## kotulskite (PdTe) in P63/mmc, (21-30) surface
r²SCAN results
work function: 4.88 eV

## Bi3Po4 in #166, (0001) surface plane
r²SCAN+rVV10 results
work function: 4.17 eV